| Compound | Space group | System | Functional | Formation energy of a 5 nm particle, from slabs that a learned potential relaxed and DFT didn't [eV per atom] |
|---|---|---|---|---|
| V3C2 | Cmcm | - | r2SCAN, with faces that a learned potential relaxed and DFT didn't | -0.348 |
| Au2Sn3 | P6_3/mmc | - | r2SCAN+rVV10, with faces that a learned potential relaxed and DFT didn't | 0.052 |
| Sc3Cu4Ge4 | Immm | - | r2SCAN+rVV10, with faces that a learned potential relaxed and DFT didn't | -0.429 |
| Ag2CdGeTe3Se | Cm | - | r2SCAN+rVV10, with faces that a learned potential relaxed and DFT didn't | -0.102 |
| CaYb2O4 | Pnma | - | r2SCAN, with faces that a learned potential relaxed and DFT didn't | -3.216 |
| HfNbO4 | I4_1md | - | r2SCAN, with faces that a learned potential relaxed and DFT didn't | -3.075 |
| chromium dioxide (CrO2) | Pnma | - | r2SCAN+U, with faces that a learned potential relaxed and DFT didn't | -1.931 |
| Ti3BiTe | P4/nmm | - | r2SCAN, with faces that a learned potential relaxed and DFT didn't | -0.241 |
| EuGaSn | P6_3/mmc | - | r2SCAN, with faces that a learned potential relaxed and DFT didn't | -0.500 |
| BaScO3 | Pm-3m | - | r2SCAN, with faces that a learned potential relaxed and DFT didn't | -2.999 |
| LaHfSbO6 | P312 | face: (0 0 1) | r2SCAN, with faces that a learned potential relaxed and DFT didn't | -2.811 |
| Hg4MnIn2Te8 | I-4m2 | - | r2SCAN+rVV10, with faces that a learned potential relaxed and DFT didn't | -0.218 |
| Cu2BeSiTe4 | I-4 | - | r2SCAN+rVV10, with faces that a learned potential relaxed and DFT didn't | -0.069 |
| NiVTe2 | P-3m1 | - | r2SCAN, with faces that a learned potential relaxed and DFT didn't | -0.212 |
| ScHf3Si4 | Pmm2 | - | r2SCAN, with faces that a learned potential relaxed and DFT didn't | -0.586 |
| LiFe2P2 | I4/mmm | - | r2SCAN, with faces that a learned potential relaxed and DFT didn't | -0.329 |